Calculated properties

1. WSi [No. 129], (101)-oriented surface, 11.0 Å thin film: MS2 (remark: doubtful: it includes the strain energy of another functional's geometry) γ_surf 2.87 J/m2
2. Fe2CoPtNi8 [P2/m], Mn substituting for Fe, 1 in 4: HISS electronic DOS in a window of about ±0.4 eV centered on the Fermi energy 0.244 states/eV per atom, spin polarization P close to the Fermi level -30.70 %, total magnetic moment per cell 32.24 Bohr magnetons, largest single-site spin moment (m_max) 4.033 Bohr magnetons
3. RaCoO₆At [No. 149], (112̄0)-oriented surface, 10.4 Å thin film: DFT (PBEsol) valence band maximum below the vacuum level 5.38 eV
4. Ga₃N₂P [No. 156], (112̄0)-oriented surface, 6.8 Å thin film: HSE12 electron affinity χ 3.74 eV
5. LiTlCl₄ [No. 12], neutral chlorine vacancy (V(Cl)) (next to 2 Li and 1 Tl), 36-atom host supercell, chemical potentials taken from the elemental phases: r2SCAN+D4 (remark: doubtful: it includes the strain energy of another functional's geometry) ΔE_f 1.79 eV
6. In₇N₃P₃As [No. 8], zinc incorporated on the indium sublattice (Zn(In)) (site 3 of 7), 1 in every 14 substituted: r2SCAN meta-GGA a 12.95 angstrom, cell parameter along the b axis 3.805 angstrom, lattice parameter c 11.82 angstrom, mean nearest-neighbor distance d_NN of the dopant site 1.999 angstrom, atomic volume change ΔΩ/Ω_0 -2.105 %
7. strontium tellurate [No. 13], (001)-oriented surface, 10.6 Å thin film: BEEF-vdW valence band maximum below the vacuum level 6.51 eV
8. La2YSc [Cm], neutral Y vacancy, 36-atom cell, from the pure elements: PET-MAD-S 1.6 (machine-learned potential) ΔE_f 1.48 eV
9. Nb4Si4Bi3Sb [I4mm]: DFT (PBEsol) electronic DOS in a window of about ±0.4 eV centered on the Fermi energy 0.287 states/eV per atom, mixing enthalpy with respect to P4/nmm NbSiSb and P4/nmm NbSiBi 6.190 meV/atom
10. Nb₂W₂S₅Te₃ [No. 156], vanadium incorporated on the niobium sublattice (site 2 of 2), 1 in every 6 substituted: HSE06+D3(BJ) (remark: doubtful) total magnetic moment per cell 0.005 Bohr magnetons
11. MgZn₂CdSSeTe₂ [No. 1]: DFT (PBEsol) theoretical E_g 1.32 eV
12. KLiZnTe2 [I-4m2], (100) surface, 17.3 Å film: HSEsol theoretical lowest direct band-gap energy E_dir 2.041 eV
13. La3Au2Si4 [C2/m], (010) surface, 4.2 Å film: r2SCAN meta-GGA electronic DOS in a window of about ±0.2 eV centered on the Fermi energy 0.428 states/eV per atom
14. Mg₂Sc₂Ag₃Zn [No. 115]: DFT (PBEsol) second-order elastic constant C33 103.5 GPa, second-order elastic constant C44 55.09 GPa, Poisson's ratio ν_H in the Hill approximation 0.320
15. MgAl6HfN8 [C2/m], Ga substituting for Al (site 1 of 3), 1 in 12: DFT (PBEsol) theoretical widest gap in the density of states around E_F 1.336 eV, theoretical E_LUMO − E_HOMO 1.336 eV
16. AgAl₃ [No. 59], (100)-oriented surface, 7.3 Å thin film: vdW-DF-cx electron work function 3.90 eV
17. Ba₂SrGa [No. 123], (110)-oriented surface, 14.5 Å thin film: r2SCAN+SOC electronic DOS in a window of about ±0.2 eV centered on the Fermi energy 0.859 states/eV per atom
18. GdNbO4 [I41/a]: DFT (PBEsol) average volume per atom 12.5 Å^3/atom
19. gamma-indium monoselenide [No. 160], palladium incorporated on the indium sublattice (Pd(In)) (site 2 of 2), 1 in every 14 substituted: DFT-LDA theoretical widest gap in the density of states around E_F 0.220 eV, theoretical E_LUMO − E_HOMO 0.000 eV; vs lab value: undoped InSe (γ, R3m): band gap 1.29 eV
20. Y₄AlS₃ [No. 65], neutral yttrium interstitial (Yᵢ), 32-atom host supercell, chemical potentials taken from the elemental phases: MACE-MPA-0 (machine-learned potential) ΔE_f 4.41 eV
21. TaIrNiZn [I-4m2], (100) surface, 3.9 Å film: HSE06 hybrid DFT (remark: doubtful) electron work function 4.22 eV
22. MoNi₂Si₂ [No. 127]: r2SCAN+SOC electronic DOS in a window of about ±0.4 eV centered on the Fermi energy 0.212 states/eV per atom
23. Ti₂VSi₂Ge [No. 65]: PET-OMat-S (machine-learned potential) heat of formation -0.42 eV/atom
24. Sn₂HgS₃ [No. 139], (100)-oriented surface, 7.9 Å thin film: PET-OMat-S (machine-learned potential) γ_surf 0.06 J/m2